Simulation summary

Calculations on a polar orthorhombic HfO2(001) thin film (space group Pca2_1) with silicon-terminated MoSi2(001) top and bottom electrodes shorted together (8 cation planes thick, tetragonal MoSi2 strained to fit the film, abrupt single-domain model, polarization counted from cubic fluorite, planes counted from the interface that the polarization points away from) with r2SCAN+rVV10 (remark: not checked against measurements) yield an out-of-plane polar displacement of cations relative to anions in cation layer 2 of 0.31 Å, an out-of-plane polar displacement of cations relative to anions in cation layer 3 of 0.32 Å, an out-of-plane polar displacement of cations relative to anions in cation layer 4 of 0.33 Å, an out-of-plane polar displacement of cations relative to anions in cation layer 5 of 0.33 Å, an out-of-plane polar displacement of cations relative to anions in cation layer 6 of 0.34 Å and an out-of-plane polar displacement of cations relative to anions in cation layer 7 of 0.35 Å.